DFT results

NiPtBi2 (P-3m1); hybrid DFT (HSE06); lowest zone-centre optic mode frequency (negative when imaginary) 92.38 cm-1
RbKSb2S4 (C2), +1.6% biaxial strain in the (001) plane; DFT (PBEsol); V/N 31 A^3/atom